Computed values

Calculations on a Mg_{Ga} center in GaN (charge 0, spin 1/2, about C1 symmetry, nucleus: Ga with 4 N at 1.91 to 1.96 Å, 1.91 Å from the atom with the most spin, mean of 2 alike, the lower in isotropic coupling's size of 2 such) with hybrid DFT (HSE06) (remark: may not be the lowest state of this charge; the cell is far too small for this state; the isotropic part lacks core polarization) yield a smallest-magnitude principal value of the ⁶⁹Ga hyperfine tensor of -27.9 MHz, a ⁶⁹Ga principal hyperfine coupling constant (second largest in magnitude) of -28.9 MHz and a principal value of A(⁶⁹Ga) with the greatest magnitude of -30.4 MHz.

With hybrid DFT (HSE06), we obtain for the C_{O}–V_{O} complex in β-Ga2O3 (charge +1, spin 1/2, on the O site with 3 Ga at a mean 1.91 Å and the O site with 4 Ga at a mean 2.01 Å, about Cs symmetry, nucleus: Ga with 4 O at 1.84 to 1.88 Å, 3.17 Å from the atom with the most spin) (remark: this charge is never the stable one; the isotropic part lacks core polarization) a smallest-magnitude principal value of the ⁶⁹Ga hyperfine tensor of -11.3 MHz, a ⁶⁹Ga principal hyperfine coupling constant (second largest in magnitude) of -12.4 MHz and a principal value of A(⁶⁹Ga) with the greatest magnitude of -13.0 MHz.

Calculations on a Ga_{As} center in GaAs (charge +1, spin 3/2, about Td symmetry, nucleus: Ga with 4 As at 2.45 to 2.46 Å, 4.72 Å from the atom with the most spin, mean of 12 alike) with hybrid DFT (HSE06) (remark: the ground state is unsure; the isotropic part lacks core polarization) yield a smallest-magnitude principal value of the ⁶⁹Ga hyperfine tensor of -3.77 MHz, a ⁶⁹Ga principal hyperfine coupling constant (second largest in magnitude) of -4.10 MHz and a principal value of A(⁶⁹Ga) with the greatest magnitude of -4.45 MHz.

With hybrid DFT (HSE06), we obtain for a V_{Zn} center in InGaZnO4 (P2/m, #10) (Ga and Zn ordered in rows, charge -1, spin 1/2, about Cs symmetry, nucleus: Ga with 5 O at 1.85 to 2.18 Å, 4.46 Å from the atom with the most spin, mean of 2 alike) (remark: this charge is never the stable one; the isotropic part lacks core polarization) a smallest-magnitude principal value of the ⁶⁹Ga hyperfine tensor of -5.68 MHz, a ⁶⁹Ga principal hyperfine coupling constant (second largest in magnitude) of -6.76 MHz and a principal value of A(⁶⁹Ga) with the greatest magnitude of -6.97 MHz.

With hybrid DFT (HSE06), we obtain for the V_{Ga}–V_{P} complex in GaP (charge +1, spin 1/2, about Cs symmetry, nucleus: Ga with 4 P at 2.31 to 2.41 Å, 4.48 Å from the atom with the most spin, mean of 2 alike) (remark: the isotropic part lacks core polarization) a smallest-magnitude principal value of the ⁶⁹Ga hyperfine tensor of -15.9 MHz, a ⁶⁹Ga principal hyperfine coupling constant (second largest in magnitude) of -16.2 MHz and a principal value of A(⁶⁹Ga) with the greatest magnitude of -17.4 MHz.